Simulation summary

AuGa2Y5 in I4/mcm, #140; r2SCAN; absorption cross section per particle volume (C_abs/V) for a small sphere immersed in water, 400 to 700 nm: 29 μm²/μm³; absorption cross section per particle volume (C_abs/V) for a small sphere immersed in water, 700 to 1350 nm: 5.2 μm²/μm³
OTi2Zr in Cmmm, #65; r2SCAN; electronic DOS at the Fermi energy: 0.57 per eV per atom
BaMg4Zn2 in Cmmm, #65; r2SCAN; real part ε_1 of the complex permittivity for 633 nm light: -14; optical dielectric constant (imaginary part, 633 nm): 12
Ag2F3O in P-1, #2; r2SCAN+rVV10 shifted to the HSE06 gap; calculated absorption edge offset above E_g: 0.04 eV; energy at which direct absorption first reaches 10 per micrometre: 1.87 eV; α at 589 nm (direct transitions only): 16 per μm; maximum theoretical PV efficiency for a 0.5-micrometer-thick absorber (direct absorption only): 25.6 %